Simulation summary

When AlAu5 (P4/mmm, #123) is calculated with SevenNet-l3i5 (machine-learned potential), the volume is 17.8 Å^3/atom.